Computed values

| Compound | Symmetry | Method | Result |
|---|---|---|---|
| CrNi5Pd2 | I4/mmm | r2SCAN | spontaneous magnetization 0.66 T; spin polarization at the Fermi level -2 % |
| Ag₄AsSe₃ | Cc | r2SCAN | ħω_p 1.15 eV; Fermi velocity vF (rms) 2.70 ×10⁵ m/s; ρ0λ product 104 ×10⁻¹⁶ Ω m²; min. plasma freq. 0.77 eV; highest plasma frequency ωp in any direction 1.49 eV; ρ × λ (best axis) 68.7 ×10⁻¹⁶ Ω m² |
| CaPt₄Al₆ | P-6m2 | r2SCAN | optical absorption per unit volume of a small spherical particle in water between 400 and 700 nm 24 μm²/μm³; optical absorption per unit volume of a small spherical particle in water between 700 and 1350 nm 3.4 μm²/μm³ |
| Ti₄MnRh₅ | P4/mmm | r2SCAN | atomic volume 14.6 Å3/atom |
| Na₂NpGeO₆ | P4₂/m | r2SCAN+U | spontaneous magnetization 0.084 T |
| Sr2Pd5Au12 | R-3m | r2SCAN | DOS(EF) 0.31 per eV per atom |
| C13H9BrN4 | Cc | r2SCAN+rVV10 | shortest C–H distance 1.08 Å; dNN(N–N) 1.30 Å; shortest C–N distance 1.33 Å; dNN(C–C) 1.38 Å; shortest C–Br distance 1.90 Å |
| Mg₃Ga₂Sn₂ | C2/m | r2SCAN | E_f -0.09 eV per atom |